DFT results

- K2SiBrI5 in I4mm: DFT (PBEsol) ΔH$_{f}$ -1.02 eV atom⁻¹